Calculated properties

Task: estimate the r2SCAN+rVV10 result for LaPuH2Cl4 (space group P-6m2).
Answer: number of 5d electrons per lanthanum atom in filled states 1.7, number of 4f electrons per lanthanum atom in filled states 0.2, lanthanum 4f band centre (filled states only, valence band top at zero) -3.03 eV, number of 6d electrons per plutonium atom in filled states 1.9, number of 5f electrons per plutonium atom in filled states 5.2 and plutonium 5f band centre (filled states only, valence band top at zero) -0.67 eV

Task: estimate the DFT (r2SCAN) result for Ga3Pt4YSr2 (space group P-4m2).
Answer: number of 4d electrons per yttrium atom in filled states 2.1, occupied Y 4d band centre relative to E_F -2.85 eV, number of 5d electrons per platinum atom in filled states 9.1, occupied Pt 5d band centre relative to E_F -3.46 eV, number of 4s electrons per gallium atom in filled states 1.3 and occupied Ga 4s band centre relative to E_F -6.74 eV

Q: What does DFT (r2SCAN) give for GaZn5Ba6 (space group Cmmm)?
A: The number of 4p electrons per gallium atom in filled states is 3.2 and the occupied Ga 4p band centre relative to E_F is -0.82 eV.

Task: estimate the DFT (r2SCAN) result for Ga2Ag4Cu (space group Cmmm).
Answer: number of 3d electrons per copper atom in filled states 9.7, occupied Cu 3d band centre relative to E_F -3.19 eV, number of 4d electrons per silver atom in filled states 9.8, occupied Ag 4d band centre relative to E_F -5.09 eV, number of 4s electrons per gallium atom in filled states 1.4 and occupied Ga 4s band centre relative to E_F -6.72 eV